* wurtzite AlN(0001) thin film sandwiched between MoSi2(110) electrodes under short-circuit conditions, 8 cation planes thick, tetragonal MoSi2 strained to fit the film, abrupt single-domain model, polarized from bottom to top, with one N moved from the film's outermost layer into the electrode at the bottom interface, one per 75 Å², neutral cell: RPBE on r2SCAN+rVV10 geometries (remark: not checked against measurements; an electrode reconstructed) energy to move that N into the electrode 3.28 eV
* lutetium-doped wurtzite GaN (16.7% of cation sites), (0001)-oriented film at -3% biaxial strain, single Ga40Lu8N48 special quasirandom structure, monodomain: r2SCAN meta-GGA (remark: not checked against measurements) piezoelectric constant e33 0.53 C/m², piezoelectric constant e31 -0.63 C/m², piezoelectric constant e15 -0.47 C/m², piezoelectric constant e31,f of a clamped film -0.82 C/m²
* amorphous SiO2 with 4.1 OH per nm², reaction O-[C3H9Si]* + Ru(EtCp)(dmpd) → O-Ru(EtCp)* + [C3H9Si]dmpd (Ru(EtCp)(dmpd) = (2,4-dimethylpentadienyl)(ethylcyclopentadienyl)ruthenium) at a full inhibitor layer of (dimethylamino)trimethylsilane (bound by SiMe3(NMe2) + H* → SiC3H9* + C2H7N; 2.8 per nm²), less one molecule per cell,, 1.45 nm² cell, gas at 10 Pa: transition-state theory on optB88-vdW//r2SCAN+rVV10 (remark: not checked against measurements; a higher saddle may lie on the way; from a constrained structure, not a true saddle; one patch of a glass that a learned potential made; the separated products may be too high; the slab has a lower form; with estimated vibrations) log10 of the net rate per site in s⁻¹, ignoring competing reactions (150 °C) -31.0, log10 of the net rate per site in s⁻¹, ignoring competing reactions (250 °C) -24.6, log10 of the net rate per site in s⁻¹, ignoring competing reactions (350 °C) -20.2
* wurtzite AlN with Ca on 16.7% of the cation sites and Sn on 16.7% of the cation sites, stress-free, one quasi-random Al32Ca8Sn8N48 cell: r2SCAN+rVV10 (remark: this method missed its lab check) electromechanical coupling kt² 6.9 %
* clean Cu(111) surface, S atom (in OS; bonded to O, and to 2 Cu of the surface) of reacted SOCl2 (split into OS (on Cu) and 2 × Cl (on Cu)), surface coverage 1.14 nm⁻²: r2SCAN ΔSCF on r2SCAN+rVV10 geometries (remark: not checked against measurements; other products may be lower) core-level S 2p3/2 binding-energy shift (relative to S bonded to O and 2 Cl in gaseous SOCl2, after adding the adsorbate-free surface's work function) -7.35 eV, initial-state part of the S 2p3/2 shift (relative to S bonded to O and 2 Cl in gaseous SOCl2, after adding the adsorbate-free surface's work function) -3.43 eV, final-state (screening) part of the S 2p3/2 shift (relative to S bonded to O and 2 Cl in gaseous SOCl2, after adding the adsorbate-free surface's work function) -3.92 eV
* atomic O adsorbed on bare Ru(10-10), coverage 1.09 per nm²: r2SCAN+rVV10 shortest bond from adsorbate O to surface Ru 2.00 Å
* rutile (TiO2), Cu_Ti, charge -1, spin 1, about D2h symmetry, nucleus: Ti with 6 O at 1.92 to 2.00 Å, 3.54 Å from the atom with the most spin, mean of 4 alike: HSE06 hybrid DFT (remark: not checked against measurements) quadrupole coupling eQVzz/h of ⁴⁷Ti -20.3 MHz, field-gradient asymmetry η 0.56
* amorphous In-Ga-Zn oxide (In:Ga:Zn = 10:1:1), O atom (neighbours Zn at 2.04 Å (which has 5 O), In at 2.08 Å (5 O), In at 2.09 Å (6 O)), defect-free, quenched sample 3, rearranged to a lower form, 1 eV broadening, energy scale calibrated to ZnO's measured peak: LAK with a full core hole on r2SCAN geometries (remark: such values missed their lab check; a learned potential made the glass) onset of the O K-edge absorption (where the cross-section reaches 0.25 Mb) 530.89 eV, centroid of the O K-edge absorption (over 528 to 548 eV) 538.24 eV, peak energy of the O K-edge absorption (1st of 2 peaks) 532.5 eV, peak energy of the O K-edge absorption (2nd of 2 peaks) 536.2 eV
* single Si adatom on θ-TaN(0001), with a full layer of NH in the places of the next N: transition-state theory on RPBE (remark: the same calculation in r2SCAN+rVV10 missed its lab check on barriers; an idealized termination; the prefactor is assumed, and may be tenfold off) rate per path of hopping in the easiest direction (25 °C) 53 s⁻¹, rate per path of hopping in the easiest direction (100 °C) 11000 s⁻¹, rate per path of hopping in the easiest direction (250 °C) 5.3e+06 s⁻¹, rate per path of hopping in the easiest direction (400 °C) 1.8e+08 s⁻¹
* clean TiN(100), reaction acetone → C3H6O* (in which its C bonds to the surface's N), 1.16 nm² supercell: r2SCAN+rVV10 length of the new C-N bond in the product 1.53 Å
* the reaction Co(Me-amd)2* → Co(CH3NC(CH3)NCH2)(Me-amd)* + H* on Co(0001), Me-amd: N,N'-dimethylacetamidinate: harmonic transition-state theory on r2SCAN+rVV10//rev-vdW-DF2 (remark: the same calculation in rev-vdW-DF2 missed its lab check on barriers; its magnetic state may differ from rev-vdW-DF2's; may be bound too weakly, as this method favours another spin) log10 of the forward rate constant in s⁻¹ (200 °C) 5.6, log10 of the forward rate constant in s⁻¹ (300 °C) 6.8, log10 of the forward rate constant in s⁻¹ (400 °C) 7.7, log10 of the backward rate constant in s⁻¹ (300 °C, per site at unit coverages) 7.2, log10 of the reaction probability per collision from the gas (300 °C) 0.0
* Li [Fm-3m]: DFT (PBEsol) (remark: not checked against measurements) product ρλ of resistivity and mean free path (constant mean free path) 9.41 ×10⁻¹⁶ Ω m²